cubic Pb3Cs4Ge (No. 218) / r2SCAN+rVV10 / magnetization M: 0.00 μB per atom
rhombohedral V3CrCa4O12 (No. 148) / r2SCAN+U / magnetization M: 0.25 μB per atom
hexagonal Mo3Al4Mn2Mg2O16 (No. 186) / HSE06 (remark: the magnetic order is undecided) / magnetization M: 0.00 μB per atom
orthorhombic potassium niobium oxide / r2SCAN+rVV10 / magnetization M: 0.00 μB per atom
orthorhombic Pt2PdSe3 (No. 49) / HSE06 / magnetization M: 0.00 μB per atom
triclinic Mo4O7F (No. 1) / r²SCAN / magnetization M: 0.00 μB per atom
orthorhombic titanium sesquioxide (No. 70) / r2SCAN+U / magnetization M: 0.00 μB per atom
monoclinic CrVO4H2 (No. 12) / r2SCAN+U+rVV10 / magnetization M: 0.00 μB per atom
orthorhombic WPdO4 (No. 62) / r2SCAN+U / magnetization M: 0.00 μB per atom
orthorhombic Cu3Pa (No. 59) / r²SCAN / magnetization M: 0.00 μB per atom
ZnAl2SnN4 (I-4) / r2SCANh / magnetization M: 0.00 μB per atom
LiSc(OCN)2(OH)2 (Cm) / HSE06 / magnetization M: 0.00 μB per atom
TaNb3N4 (P-6m2) / r²SCAN / magnetization M: 0.00 μB per atom
Ru4RhPdAg6Zn3Ge2Si (P4mm) / PBEsol / magnetization M: 0.00 μB per atom
tetragonal Ni2NdSi2 (No. 139) / PBEsol (remark: 4f moments left out) / magnetization M: 0.00 μB per atom
CdSiN2 (Pna21) / r2SCAN+rVV10 / magnetization M: 0.00 μB per atom
triclinic Nb5Ba3O14N (No. 1) / r2SCANh / magnetization M: 0.00 μB per atom
monoclinic C8H10BN (No. 4) / r2SCAN+D4 / magnetization M: 0.00 μB per atom
trigonal VTiC2 (No. 164) / r²SCAN / magnetization M: 0.00 μB per atom
Sc3NbBe4Si4 (P-3m1) / r²SCAN / magnetization M: 0.00 μB per atom
SiP4 (R-3m) / r²SCAN / magnetization M: 0.00 μB per atom
monoclinic Mo9In2Au2Se11 (No. 15) / HSE06 / magnetization M: 0.00 μB per atom
tetragonal Al2Pt2Ca (No. 139) / r²SCAN / magnetization M: 0.00 μB per atom
tetragonal SrBaB4C4 (No. 97) / r²SCAN / magnetization M: 0.00 μB per atom